Computed values

When a free-standing (110) film of 6 cation layers cut from tetragonal (P42/nmc) HfO2 (indexed on a 3.6 × 3.6 × 5.2 Å cell, with 2 × (O added as a peroxide) on each face per 26 Å² cell) is calculated with r2SCAN+rVV10 (remark: not checked against measurements), the mean bond length of peroxide O bound to 2 cations (at the surface) is 2.30 Å and the mean Bader charge of peroxide O bound to 2 cations (at the surface) is -0.69 e.
We ran r2SCAN+rVV10 on a free-standing (001) film of 6 cation layers cut from monoclinic (P21/c) ZrO2 (with 2 × (O added as a peroxide) on each face per 27 Å² cell) (remark: not checked against measurements) and found that its mean bond length of peroxide O bound to 2 cations (at the surface) is 2.15 Å and its mean Bader charge of peroxide O bound to 2 cations (at the surface) is -0.69 e.